formula, case, functional, result
α-quartz silica, "Cu_i, defect charge +2, electron spin 1/2, point symmetry ~C1", PBEsol on HSE06 geometries, total spin-up minus spin-down population of the Cu atoms 0.60 electrons; total spin-up minus spin-down population of the O atoms 0.40 electrons; total spin-up minus spin-down population of the Si atoms 0.00 electrons
zinc oxide, "Cu_Zn, Q = +1, S = 1, ~C1", HSE, total spin-up minus spin-down population of the Cu atoms 1.01 electrons; total spin-up minus spin-down population of the O atoms 0.96 electrons; total spin-up minus spin-down population of the Zn atoms 0.04 electrons